Simulation summary

Cs₂RbKHf₂Mo₂N₈ (No. 4), temperature: 300
functional: Boltzmann equation in r2SCAN
directionally averaged lattice thermal conductivity κL at 300 K from the r2SCAN phonon BTE: 0.88 W/(m K)
worst-direction phonon thermal conductivity kph at 300 K (Boltzmann transport, r2SCAN): 0.86 W/(m K)
ratio of largest to smallest principal lattice thermal conductivity at 300 K from the phonon Boltzmann equation at the r²SCAN level: 1.06
r2SCAN average phonon linewidth-to-frequency ratio at 300 K: 5.4 %
proportion of the phonon thermal conductivity due to interband tunnelling at 300 K in r2SCAN: 55 %

CaHf₂O₂N₂ (No. 166)
functional: rev-vdW-DF2
magnetic moment per atom: 0.00 μB/atom

Cu₄Ge (No. 87)
functional: DFT-r2SCAN
V/N: 12.2 Å3/atom

Cd₂(CN₂)S (No. 115), wavelength: 389, thickness: 2000, diameter: 50, bias: 3, gap: HSE06, bands: semilocal
functional: AMSET (on r2SCAN's bands)
μn (photodiode): 29.0 cm²/(V s)
μp in the photodiode: 11.4 cm²/(V s)

SnWO₄ (No. 13)
functional: r2SCAN+U
D_calc: 6.48 g/cm³
decomposition energy ΔEd (compound minus competing phases): 57 meV atom⁻¹

SiC2 (P43212), (101) surface
functional: DFT-r2SCAN
ionization energy: 4.94 eV

Ca₇LaPt₂(010) surface (No. 12)
functional: DFT-r2SCAN
electron work function: 2.61 eV

ZrPdPt₂ (No. 123), spin-orbit: if heavy
functional: the bands' velocities (r2SCAN, with PBEsol's spin-orbit correction)
bare plasma frequency from the r2SCAN functional, after any correction for spin-orbit effects: 2.40 eV

Be₂Si₂C₃ (No. 119), carriers: electrons
functional: PBEsol, with HSE06's band energies
electron mobility along the highest-mobility axis (full matrix elements): 1800 cm²/(V s)
electron mobility perpendicular to the c axis in a tetragonal, trigonal or hexagonal crystal: 1500 cm²/(V s)
electron mobility along the c axis: 1800 cm²/(V s)
weighted electron mobility μ(m*_DOS/me)^(3/2): 620 cm²/(V s)
electron transport relaxation time τe: 290 fs
n-type Seebeck coefficient magnitude predicted by that model for 10¹⁸ carriers/cm³: 360 μV K⁻¹

Ga3Al6Sb5As4 (Imm2)
functional: r2SCAN+rVV10
decomposition energy ΔEd (compound minus competing phases): 29 meV atom⁻¹

ordered Cd₀.₂₅Zn₀.₇₅S (No. 215)
functional: DFT-r2SCAN
piezoelectric d coefficient for hydrostatic loading: 0.0 pC/N
largest shear piezoelectric strain constant: 4.6 pC/N
maximum thickness-shear mode (TSM) coupling k²: 1.1 %
thin-film sensor figure of merit (FOM) under substrate clamping: 2.4 GV/m

Ga₂Te₅(023) surface (No. 36)
functional: r2SCAN+rVV10
remark: may be polar
γ_surf: 0.36 J/m²

LiCaN (No. 62)
functional: DFT-HSE06
κL along a at 300 K (HSE06, BTE): 8.41 W/(m K)
κ_lat along the b axis at 300 K from the phonon Boltzmann equation in HSE06: 12.24 W/(m K)
c-axis lattice thermal conductivity at 300 K from the Boltzmann transport equation with HSE06: 6.84 W/(m K)
cutoff MFP giving half of the total lattice thermal conductivity at 300 K by the BTE with the HSE06 hybrid functional: 25.1 nm
direction-averaged LTC in the isotopically pure limit at 300 K (phonon BTE at the HSE06 level): 9.33 W/(m K)
fractional four-phonon scattering rate Γ4/Γ_tot of heat-carrying phonons at 300 K from the HSE06 Boltzmann transport equation (BTE): 3.6 %

ZrMoN₂(012) surface (No. 62)
functional: DFT-r2SCAN
γ_surf: 2.17 J/m²

K₂AuAsS₄ (No. 11)
functional: r2SCAN+rVV10
G-modulus: 10 GPa
tensile modulus: 25 GPa

RbCoMnO4 (P21/m)
functional: r2SCAN+U
magnetic moment per atom: 0.00 μB/atom

La₂FeMoO₆ (No. 14)
functional: r2SCAN+U
maximum local magnetic moment: 3.96 μ_B
Js: 0.18 T
E(lowest non-FM order) − E(FM): -116 meV per magnetic atom

PtHfS₄ (No. 166)
functional: r2SCAN+rVV10
G-modulus: 25 GPa
tensile modulus: 62 GPa

Sn3As2Te (P-3m1)
functional: r2SCAN+rVV10
G-modulus: 23 GPa
tensile modulus: 62 GPa

GaO(OH) (No. 160)
functional: r2SCAN, of the electrons alone, at long wavelengths
birefringence: 0.043
refractive index n: 1.811
experimental value: GaO(OH) (Pnma): refractive index 1.827 (at 589 nm)

ZrWRe₂N₆ (No. 38)
functional: DFT-r2SCAN
V/N: 11.5 Å3/atom

Tc₅Si₃(103) surface (No. 123)
functional: DFT-r2SCAN
γ_surf: 2.37 J/m²

W2Os2N (R-3m)
functional: a learned potential, on a structure that the potential relaxed and DFT didn't
V_MLIP (MLIP-relaxed geometry, not DFT-relaxed): 12.74 Å3/atom
E_f (MLIP energy and geometry, not DFT-relaxed): -0.113 eV atom⁻¹
MLP-predicted formation energy with respect to competing phases for a structure relaxed by the MLP only, without DFT: 55 meV atom⁻¹

Pt₂GaAsS₂ (No. 4)
functional: DFT-HSE06
magnetic moment per atom: 0.00 μB/atom

Bi2Zn3O6 (I-4), temperature: 300
functional: Boltzmann equation in PET-MAD, on a structure that the potential relaxed and DFT didn't
mean relative phonon linewidth at 300 K (BTE, machine-learning potential): 8.12 %

ordered Bi₂Te₂.₅S₀.₅ (No. 166)
functional: r2SCAN+rVV10
magnetic moment per atom: 0.00 μB/atom

Na₂CaTe (No. 139)
functional: r2SCAN+rVV10
G-modulus: 10 GPa
tensile modulus: 25 GPa

TaNb2O6 (P42/mnm)
functional: DFT-r2SCAN
formation energy per atom: -2.81 eV atom⁻¹

Bi₂PTeI(011̄8) surface (No. 160)
functional: r2SCAN+rVV10
γ_surf: 0.40 J/m²

Ta₃W₄GeSi₁₃(001) surface (No. 107)
functional: r2SCAN+rVV10
γ_surf: 2.06 J/m²

Tc₂GaAlGe₂(110) surface (No. 99)
functional: DFT-r2SCAN
electron work function: 4.19 eV

TlBiS4 (Pcca)
functional: r2SCAN+rVV10
V/N: 24.3 Å3/atom